DFT results

## SnO (space group Pmn21)
DFT (LDA) results
calculated smallest direct gap: 1.850 eV
measured: SnO (P4/nmm): smallest direct gap = 2.27 eV

## W2IrPt (space group Pmm2), neutral point defect V_{Pt}, 32-atom host supercell, chemical potentials taken from the elemental phases
PET-OMAD-S (machine-learned potential) results
formation energy: 3.50 eV